Within AM05, CaSrSn2O6 (calcium strontium tin oxide) [P4/mmm, #123] (at 3 GPa) is found to have a mean electron mass of 0.19 m_e. Within rSCAN, TiGeSi2O8 [Immm, #71] (+2% biaxial strain in the (100) plane) (remark: doubtful) is found to have a mean electron mass of 1.15 m_e. Within r2SCAN, Ba2ZnMoO6 (barium zinc molybdenum oxide) [Fm-3m, #225] (-2.25% biaxial strain in the (001) plane) is found to have a mean electron mass of 1.53 m_e. CsLiMoS4 (cesium lithium molybdenum sulfide) [F-43m, #216] was studied in r2SCAN, where its mean electron mass equals 3.15 m_e. PbSnSSe [Amm2, #38] (-1% uniaxial strain along [100]) was studied in GLLB-SC, where its mean electron mass equals 0.23 m_e. Na3LiNb4O12 (sodium lithium niobium oxide) [C2, #5] (+1.5% biaxial strain in the (001) plane) was studied in r2SCAN, where its mean electron mass equals 3.54 m_e. Within r2SCAN, Sc4In3YN8 (scandium indium yttrium nitride) [Pm, #6] (+1.6% biaxial strain in the (001) plane, other dimensions held) is found to have a mean electron mass of 0.47 m_e. A free-standing 2D crystal of LiBiCl4 (lithium bismuth chloride) was studied in r2SCAN, where its mean electron mass equals 0.52 m_e.